1. C substituting for Si at the Σ11 (113)[1-10] symmetric tilt grain boundary in fluorite CoSi2, 1.07 solute atoms per nm²: DFT-PBEsol (remark: not checked against measurements) segregation energy from the same sort of site in bulk CoSi2 (negative if bound) at the most stable site -1.26 eV